With MACE-MPA-0 (machine-learned potential), we obtain for MgNi2B2 (space group I4/mmm, #139) an incompressibility of 170 GPa.

Calculations on GeTiO4 (space group C2, #5) with PBEsol yield a heat of formation of -2.36 eV per atom.

Calculations on Sc6In2N (space group Fm-3m, #225) with PBEsol yield a mean atomic volume of 19.6 A^3/atom.

With PBEsol, we obtain for ZrFeCo4 (space group F-43m) (-1.2% biaxial strain in the (001) plane) a mean atomic volume of 12.1 A^3/atom.